Calculations on Cs3GaOS2 (P21/c) with DFT-r2SCAN yield a density of 4.11 g/cm³, an energy above competing phases of -8 meV/atom and a cohesive energy of 3.46 eV/atom. Calculations on cubic W<sub>4</sub>Re<sub>3</sub>Ir (Im-3m, #229) with r²SCANh yield a density of 20.19 g/cm³ and an energy above competing phases of 277 meV/atom. With r²SCAN+rVV10, we obtain for CsCl-type CaHg a density of 7.71 g/cm³, an energy above competing phases of -79 meV/atom, a cohesive energy of 2.09 eV/atom and a states at Fermi level of 0.53 per eV per atom. Calculations on tetragonal ordered Ta<sub>0.5</sub>Nb<sub>2.5</sub>Ga (P-4m2, #115) with DFT-r2SCAN yield a density of 9.48 g/cm³, an energy above competing phases of 66 meV/atom, a cohesive energy of 5.94 eV/atom and a states at Fermi level of 1.49 per eV per atom. Calculations on monoclinic (OF<sub>2</sub>)(SF<sub>6</sub>) (Cc, #9) with r²SCAN+rVV10 yield a density of 2.56 g/cm³, an energy above competing phases of 32 meV/atom and a cohesive energy of 2.68 eV/atom. With DFT-PBEsol, we obtain for ScZr4AlSi2N (C2/m) a density of 5.51 g/cm³, an energy above competing phases of 87 meV/atom and a states at Fermi level of 0.59 per eV per atom. With DFT-r2SCAN, we obtain for rhombohedral Ti<sub>2</sub>B<sub>2</sub>C (R-3m, #166) a density of 4.68 g/cm³, an energy above competing phases of 11 meV/atom, a cohesive energy of 6.92 eV/atom and a states at Fermi level of 0.13 per eV per atom. With DFT-r2SCAN, we obtain for rhombohedral HfTa<sub>3</sub>O<sub>6</sub> (R-3, #148) a density of 9.77 g/cm³, an energy above competing phases of 2 meV/atom and a cohesive energy of 7.61 eV/atom.